Compound & Space group & System & Functional & Result \\
\hline
N1 Ti1 Y1 & P4/nmm & - & r2SCAN & largest atom-resolved magnetic moment 0.50 μB; magnetization 0.00 T; magnitude of the spin polarisation of the Fermi-level density of states 0.00 %; energetic preference for ferromagnetism over the lowest-lying alternative ordering -29 meV per magnetic atom \\
Co1 Cr3 Ga2 & P4/mmm & - & BEEF-vdW & formation energy from the elements -0.03 eV per atom \\
1T-TiSe2 & P-3m1 & - & r2SCAN+rVV10 & shear modulus 25 GPa; E 61 GPa \\
In2 N3 Sc1 & Cmc2₁ & - & r2SCAN & volume per atom 15.2 Å3/atom \\
Al1 Ni3 Sn1 & Pnma & - & r2SCAN & volume per atom 13.7 Å3/atom \\
Ti3AlN & Cmcm & - & r2SCAN & D_calc 4.44 g/cc; decomposition energy (negative if stable) -26 meV atom⁻¹; atomization energy per atom 5.57 eV per atom; DOS(EF) 0.55 per eV per atom \\
Ca1 Sn2 Zn1 & P4/nmm & - & r2SCAN & D_calc 5.84 g/cc; decomposition energy (negative if stable) 112 meV atom⁻¹; atomization energy per atom 2.85 eV per atom; DOS(EF) 0.46 per eV per atom \\
Al1 O5 Sr2 Y1 & C2/m & - & r2SCAN+rVV10 & theoretical E_gap 4.01 eV \\
BaS3O9 & P2/c & - & G0W0@r2SCAN & smallest vertical quasi-particle gap at the G₀W₀ level with an r²SCAN reference 7.17 eV; r2SCAN-based G0W0 direct–fundamental gap difference 0.05 eV \\
O3 Zn1 Zr1 & Pc & - & r2SCAN & volume per atom 11.7 Å3/atom \\
Ba4Sb2Se & I-42d & (112) surface & r2SCAN+rVV10 & specific surface energy 0.60 J m-2 \\
Cu1 Hf1 O3 & P6₃/mmc & - & r2SCAN+U & shear modulus 66 GPa; E 179 GPa \\
Li1 Mg1 N6 Sc3 V2 & R3m & double counting: fixed, bands: r2scan, kelvin: 600 & r2SCAN+DMFT at 600 K with a fixed double counting & relative DMFT spectral weight of the magnetic ions at the poorer gap edge (taken as 0 for no gap or a gap set by a wide band) 0.00 % \\
LiTi2Fe2Rh4Sn3 & I4/mmm & double counting: fixed, bands: pbesol, kelvin: 600 & PBEsol+DMFT at 600 K with a fixed double counting & relative DMFT spectral weight of the magnetic ions at the poorer gap edge (taken as 0 for no gap or a gap set by a wide band) 0.00 % \\
Fe2 Mo1 O6 & R3m & - & r2SCAN+U, by a search for non-collinear orders & net magnetic moment (non-collinear calculation) 0.00 μB per formula unit \\
Cr6 Ge6 Mg1 Ti5 & Amm2 & - & r2SCAN & volume per atom 15.4 Å3/atom \\